Task: estimate the transition-state theory on r2SCAN+rVV10 result for the reaction O-H* + HfCl4 → O-HfCl3* + HCl at a full inhibitor layer of (dimethylamino)trimethylsilane (bound by SiMe3(NMe2) + H* → SiC3H9* + C2H7N; 3.9 per nm²) on amorphous Ta2O5 with 4.7 OH/nm² (A = 1.27 nm², P = 10 Pa) (remark: not checked against measurements; a higher saddle may lie on the way; an unconfirmed saddle; one patch of a glass that a learned potential made; the slab has a lower form; with estimated vibrations).
Answer: log10 of the net rate per site in s⁻¹ at 150 °C, ignoring competing reactions -29.2, log10 of the net rate per site in s⁻¹ at 250 °C, ignoring competing reactions -23.7 and log10 of the net rate per site in s⁻¹ at 350 °C, ignoring competing reactions -20.0

Q: What does r2SCAN with HSE06 band edges give for a Ni substitutional in germanium-I (atoms exchanged with reservoirs of the pure elements) (remark: an unsure finite-size correction; not checked against measurements)?
A: The formation energy for E_F in the middle of the band gap is 1.13 eV and the thermodynamically stable charge state at E_F = E_VBM + E_g/2 is -1 e.